First-principles data

ZnGaPS in R3m, Cu on Zn's site by the study of a defect (r2SCAN, against HSE06's band edges, with one trapped carrier's self-interaction removed) -> defect's formation energy in mid-gap, under the growth that favours it -0.11 eV
sodium cobalt pyrophosphate in P$\bar{4}$2$_{1}$m by r2SCAN+U -> largest atomic moment 2.53 μB, magnetisation 0.00 T, lead of parallel spins over the best other order -4 meV per magnetic atom
t-zirconia, (001) face by r2SCAN+rVV10 -> surface energy 1.7 J/m2 [experimental value: ZrO2 (tetragonal, P42/nmc): mean surface energy = 0.9 J/m² (powder, nanostructure, surface enthalpy, nanocrystalline, area from XRD crystallite size, oxide melt solution calorimetry)]
Ca$_{2}$ZnS$_{3}$ in Cc by r2SCAN+rVV10 -> magnetic moment 0.0 μB/atom